## gas-phase oxidative-addition pathway from Rh(CH2CHCH2)(CO) + N2H4 to Rh(CH2CHCH2)(NH2)2(CO)
ωB97X-D3(BJ) results
remark: a species has a lower, rearranged form
N-N distance (broken bond, in the product): 2.70 Å
N-N Mayer bond order (broken bond, in the product): 0.02
Rh-N distance (shorter new bond in the product): 1.90 Å
Rh-N Mayer bond order (shorter new bond in the product): 0.97
Rh-N distance (longer new bond in the product): 2.04 Å
Rh-N Mayer bond order (longer new bond in the product): 0.77